r2SCAN meta-GGA gives the (101) surface of Ni5Te3 (space group Pmmn) (no spin) an E_surf of 0.4 J/m2.